optB88-vdW//r²SCAN+rVV10 predicts that the reaction Hf(NMe2)4 → Hf(NMe2)3* + NMe2* (Hf(NMe2)4 = tetrakis(dimethylamido)hafnium) at a full inhibitor layer of ethanol (bound by EtOH → C2H5O* + ½ H2; 5.4 per nm²), less one molecule per cell, on clean Co(0001) surface (1.47 nm² supercell) (remark: not checked against measurements; an unconfirmed saddle; the reference layer relaxed to a lower form) has a transition-state energy relative to the separated reactants of 1.43 eV and an activation barrier relative to the adsorbed state of 2.26 eV.
scalar-relativistic LDA predicts that a pair of neutral Fe and Rh atoms in vacuum (classical trajectories on the repulsive branch of the lowest potential curve found, at the stated c.m. energy) (remark: not checked against measurements) has a transport cross section at 100 eV of 3.62 Å², a transport cross section at 300 eV of 2.37 Å², a transport cross section at 1000 eV of 1.36 Å² and a transport cross section at 3000 eV of 0.735 Å².
RPBE//rev-vdW-DF2 predicts that an adlayer of atomic Si on Ru(10-15) (1.35 nm² cell) (remark: the surface itself rearranges; at best metastable in rev-vdW-DF2) has an adlayer formation energy per adsorbate at 17.7/nm², with gaseous SiH4 and H2 as reference states of -0.72 eV.
scalar-relativistic r²SCAN predicts that a pair of neutral Li and Ru atoms in vacuum (lowest electronic state found, unrestricted calculation) has a mean-square total spin ⟨S²⟩ at a distance of 0.8 Å of 0.75, a mean-square total spin ⟨S²⟩ at a distance of 0.9 Å of 0.76, a mean-square total spin ⟨S²⟩ at a distance of 1 Å of 0.76, a mean-square total spin ⟨S²⟩ at a distance of 1.1 Å of 0.77, a mean-square total spin ⟨S²⟩ at a distance of 1.2 Å of 0.79 and a mean-square total spin ⟨S²⟩ at a distance of 1.3 Å of 0.92.
CCSD(T)//ωB97X-D3(BJ) gives the unimolecular decomposition of CF2BrI(g) to CFBrI(g) and F(g) (remark: not checked against measurements) a bond cleavage energy at 0 K of 4.76 eV.
r²SCAN with semicore states gives a Zn atom (bonded to 4 O at 1.91 to 2.04 Å) in a-InGaZnO4 at a low density of 5.24 g/cm³ (quenched structure 7, no defects) (remark: such values missed their lab check; a learned potential made the glass) a ⁶⁷Zn quadrupolar coupling constant C_Q of 20.8 MHz.
ωB97M-V//ωB97X-D3(BJ) predicts that the gas-phase dissociative ionization e⁻ + CF3CH2CH3 → CF3CH2⁺ (rearranged) + CH3 + 2 e⁻ (parent molecule: 1,1,1-trifluoropropane) has a thermochemical threshold E_th(0 K) of 12.87 eV.
HSE gives an O vacancy with added H and F near the interface of amorphous Al2O3 on amorphous InGaZn4O7 (0.2 Å into the amorphous Al2O3 from interface 1) (remark: one site in one model; a nearby site is lower; a lower state of another sort isn't counted; not checked against measurements) a binding energy (positive if bound) relative to a free H atom and a free F atom (charge +1 before and after) of 5.86 eV.
HSE06 on r²SCAN geometries predicts that an O atom (bonded to 4 In; 3.81 Å from the defect) at interstitial H (charge -1; as a hydroxyl; nearest metals In at 2.7 Å, In at 2.8 Å, In at 2.8 Å, In at 2.8 Å and In at 2.9 Å) in a-InZnO (In:Zn = 5:1) (remark: such values missed their lab check; a learned potential made the glass; metals trap two of the electrons, and in HSE06 such forms are almost never as stable as charge +1; includes a lasting rearrangement of the glass) has a ¹⁷O quadrupolar coupling constant C_Q of -2.03 MHz.
a collision-limit estimate on ωB97M-V//PBE0-D3(BJ) predicts that the gas-phase reaction SbEtCl2 → SbCl2 + Et (remark: not checked against measurements) has an upper bound on log10(k∞/s⁻¹) at 200 °C of -6.1, an upper bound on log10(k∞/s⁻¹) at 300 °C of -1.6 and an upper bound on log10(k∞/s⁻¹) at 400 °C of 1.5.
rev-vdW-DF2 on r²SCAN+rVV10 geometries predicts that one Ar atom in amorphous Si-O-C network in which 9% of the atoms are C and none are H (model stoichiometry Si42C10O64) (passing through a ring of 7 Si and 7 O at one periodic cell's bottleneck, centred 2.26 Å from the nearest atom of the undisturbed structure, closest contact 2.60 Å between Ar of the gas and O of the glass) (remark: not checked against measurements; the glass is a bond-switching model) has an activation energy for permeation, from the gas phase to the top of the easiest path through the glass of 1.11 eV and an overall diffusion barrier along the optimal minimum-energy path (MEP) through the glass, referenced to the lowest-energy site of 1.35 eV.
PBE0-D3(BJ)//ωB97X-D3(BJ) gives the gas-phase reaction CH3CH2OH + Si(OH)(OSiH3)3 → H2O + Si(OSiH3)3(OCH2CH3) (second reactant: a molecular model of a lone silanol; surface modeled: silica) (remark: not checked against measurements) an enthalpy of reaction at 298 K of -6.9 kJ/mol.
harmonic transition-state theory on rev-vdW-DF2 predicts that CH3NCH2* → CH3NCH* + H* on the Al-terminated Al3Ta(110) surface (remark: this method missed its lab check on barriers; a lower minimum than the products' lies just after the saddle) has a log10 of the backward rate constant in site⁻¹ s⁻¹ at 300 °C and unit coverages of 8.6.
r²SCAN gives the (10-15) twin interface in WC-type MoP (remark: a lower structure may exist) a nearest-neighbor Mo-Mo distance (shortest) of 2.73 Å, a shortest molybdenum-phosphorus distance of 2.35 Å and a nearest-neighbor P-P distance (shortest) of 2.29 Å.
r²SCAN predicts that N impurity in the Σ5 (001) twist GB of fcc Ir (Γ = 1/0.74 atoms/nm²) (remark: not checked against measurements) has an E_seg^FS of an interstitial solute from bulk Ir, solute kept at its as-cleaved position (negative = bound) of -2.96 eV.
PBEsol on rescaled r²SCAN geometries (VASP) predicts that Sb solute atom at an Al lattice site, coherent TB on (111), in Al (Fm-3m, #225) (relative to the bulk site) (remark: not checked against measurements) has an E_site at d = 0.0 Å from the fault center (hexagonal layer) of -0.103 eV and a segregation energy in a cubic-stacked layer 2.3 Å from the fault centre of -0.026 eV.
r²SCAN+rVV10 gives polar orthorhombic Pca2₁ Hf0.5Zr0.5O2 with Si on an Hf site paired with a vacant O site at the 180° domain wall on (010) (with the tetragonal pattern reversed and the polar layers in register, which is locally Pbca, cations ordered in planes that alternate along c, charge 0, defect at (0, 0, 0) and (0.25, -0.25, 0.25) of the non-polar parent's cell, 3-fold O site, one defect per 53 Å² of wall) (remark: not checked against measurements; the defect partly reverses its neighbours) a defect binding energy at the domain wall, where positive values favour binding of -0.027 eV and an abs(ΔE) between the two domains of 0.001 eV.
r²SCAN predicts that a Zn atom (bonded to 5 O; to 4 O without the defect; 3.39 Å from the defect) at an O vacancy (charge +2; the missing O was bonded to 3 In and 1 Zn; nearest metals In at 2.4 Å, In at 2.6 Å, Zn at 2.6 Å, In at 2.7 Å and In at 3.3 Å) in amorphous indium gallium zinc oxide with an atomic ratio of In:Ga:Zn = 4:1:1 (remark: not checked against measurements; a learned potential made the glass; without the cell's charged background, about 0.2 eV higher per unit of positive charge; with the core hole its sign may differ) has an initial-state Zn 1s core-level binding energy shift relative to the Zn average in the defect-free film of -0.29 eV and a ΔE_B(Zn 1s, initial state) with respect to the same site in the defect-free cell of -0.28 eV.
rev-vdW-DF2 predicts that CH2CO adsorbed on Si-terminated IrSi(011) (axes b < a < c) has a d_min(C–Si), adsorbate C to surface Si of 2.04 Å, a d_min(C–Ir), adsorbate C to surface Ir of 2.01 Å, a d_min(O–Si), adsorbate O to surface Si of 1.78 Å, a C–H bond distance in the adsorbate of 1.10 Å, an intramolecular C–C bond length of the adsorbed species of 1.45 Å and a C–O bond distance in the adsorbate of 1.33 Å.
RPBE//rev-vdW-DF2 gives the reaction Ta(Cp)* → Ta(cyclo[CCHCHCHCH])* + H* on Si-terminated TaSi2(10-12) (remark: this method puts whole depositions too far uphill) a reaction energy with each species adsorbed separately of 0.42 eV.
RPBE//r²SCAN+rVV10 gives the reaction Sn(acac)2* + 2 F* → Sn vacancy + SnF2(acac)2(g) at a top Sn atom (originally bonded to 5 O and 1 F) on surface-fluorinated rutile-type SnO2(110) with an areal F density of 9.3 nm⁻² (1.29 nm² surface cell) (remark: not checked against measurements; a state may be metastable; sensitive to the slab's thickness) an energy change on desorption of the etch product of -1.02 eV.
r²SCAN predicts that a complex of an interstitial hydrogen atom and a titanium substitutional on silicon in β-Si3N4 (P63/m, #176) (charge -1, Cs symmetry, local vibrational mode: the 4th highest of 8, mostly of atoms other than the defect's H) (remark: may lie within the host's longitudinal optical band) has a fractional contribution to the mode's kinetic energy from the larger contributor of 2 nitrogen atoms 2.06 Å from the defect's hydrogen of 0.38, a KE(N)/KE(mode) for N at 2.06 Å from defect H (lower ratio of 2 such atoms) of 0.36, a squared amplitude of the normalised mass-weighted eigenvector on a Si atom 1.78 Å from the defect H, larger of 2 such values of 0.03 and a kinetic energy fraction of the mode localized on the smaller contributor of the 2 Si neighbors at 1.78 Å from the defect H of 0.03.
r²SCAN+rVV10 predicts that the etch step (*O)2SiF2 + CH2F2(g) → (*O)SiF3 + *OCH2F (CH2F2 breaking the Si-O back bond; once the site has reacted with 1 HF) on α-cristobalite SiO2(101) surface with 4.9 single silanols/nm² (1.63 nm² surface cell) (remark: not checked against measurements) has a reactant adsorption energy (negative if bound) of -0.35 eV, a ΔE_rxn from isolated reactants to product of -0.15 eV and a reaction energy E_rxn of product formation at the best site located, referenced to infinitely separated reactants of -0.30 eV.
LAK on r²SCAN geometries predicts that an O atom (neighbours Zn at 1.96 Å (which has 4 O), Zn at 2.01 Å (4 O), Zn at 2.04 Å (4 O), In at 2.27 Å (5 O); 2.68 Å from the defect) at interstitial H (charge 0; as H on metal; nearest metals Zn at 1.7 Å, Zn at 2.1 Å, Zn at 2.8 Å, Zn at 3.0 Å and Zn at 3.1 Å) in a-InZnO (In:Zn = 1:3) (remark: a learned potential made the glass; the structure isn't a minimum in HSE06; this form is never the stable one in HSE06) has a Fermi contact coupling A_iso of ¹⁷O of -30.2 MHz, a smallest-magnitude ¹⁷O A-tensor principal component of -17.5 MHz, an intermediate-magnitude ¹⁷O A-tensor principal component of -17.8 MHz and a ¹⁷O hyperfine tensor eigenvalue of greatest magnitude of -55.3 MHz.
r²SCAN predicts that an O atom (bonded to 3 In and 1 Ga at 1.92 to 2.30 Å) in amorphous indium gallium zinc oxide with an atomic ratio of In:Ga:Zn = 4:2:3 (quenched structure 4, no defects) (remark: such values missed their lab check; a learned potential made the glass) has a ¹⁷O quadrupolar coupling constant C_Q of 2.16 MHz and a η_Q of 0.83.
HSE06 ΔSCF on r²SCAN+rVV10 geometries gives a C atom (bonded to 3 F and C) of intact adsorbed CF3COOH on Si(100)-p(2×2) (clean, buckled dimers) (surface concentration Γ = 0.85 nm⁻²) (remark: not checked against measurements; at best metastable, as a reacted form is lower; less sure, as electrons probably drifted into a level that the hole pulls down) a C 1s binding energy shift relative to C bonded to 3 F and C in gas-phase CF3COOH of -2.42 eV.
TASK predicts that a Ga vacancy near the interface of pseudomorphic Al0.5Ga0.5N on GaN(0001) (6.0 Å into the Al0.5Ga0.5N from interface 2, the N face, (000-1), of GaN against Al0.5Ga0.5N, at a site bonded to 4 N) (remark: one site in one model; a nearby site is lower; a lower state of another sort isn't counted; the same calculation in HSE06 missed its lab check) has an E_t − E_v (-2/-3), GaN of 1.42 eV.
r²SCAN+rVV10 predicts that the reaction Cl* + H2 → H* + HCl on Cu(100), with half a layer of Cl in fourfold hollows (c(2×2)) (1.01 nm² supercell) (remark: this method missed its lab check on barriers) has an activation barrier relative to the adsorbed state of 1.37 eV and a transition-state energy relative to the separated reactants of 1.32 eV.
r²SCAN+rVV10 gives a free-standing (011) film of 8 cation layers cut from antipolar orthorhombic (Pbca) Hf0.5Zr0.5O2 (indexed on a 10.0 × 5.2 × 5.1 Å cell, Hf and Zr in alternate planes, bare) (remark: not checked against measurements; the k-mesh can miss a band edge) an ionisation potential referenced to the higher of the two faces' vacuum levels of 6.65 eV, an E_vac − E_VBM at the surface with the lower E_vac of 6.60 eV, an electron affinity of the surface with the higher vacuum level of 2.40 eV, an electron affinity χ at the face with the lower vacuum level of 2.34 eV and a calculated band gap E_g (counting any surface states) of 4.2 eV.
DD-RSH-CAM predicts that Br on O's site in β-Ga2O3 (C2/m) (on the 4i site with 3 Ga neighbours at a mean 1.91 Å) has a nearest-neighbor Br-Ga distance (charge state +2) of 2.57 Å, a Br off-site displacement, q = +2 of 0.55 Å, a nearest-neighbor Br-Ga distance (charge state +1) of 2.42 Å and a Br off-site displacement, q = +1 of 0.49 Å.
HSE06 on r²SCAN geometries predicts that an O atom (bonded to 4 In and 1 Zn at 2.11 to 2.49 Å) in amorphous indium gallium zinc oxide with an atomic ratio of In:Ga:Zn = 3:1:2 (quenched structure 6, no defects) (remark: such values missed their lab check; a learned potential made the glass; the sign means little, as η is near 1) has a ¹⁷O quadrupolar coupling constant C_Q of -2.24 MHz.
LDA on r²SCAN+rVV10 geometries predicts that a short-circuited W(110)/Hf0.5Zr0.5O2(001)/W(110) capacitor with a polar Pca2_1 film (8 cation monolayers of ordered alloy, misfit taken up by straining the bcc W, abrupt interfaces, no domain walls, 1/2 ML of N added at the top interface (ML = one per outermost cation), upward polarization referred to cubic fluorite) (remark: not checked against measurements) has an electric field in the film perpendicular to the interfaces (positive in the polarisation direction) of 1.2 MV/cm.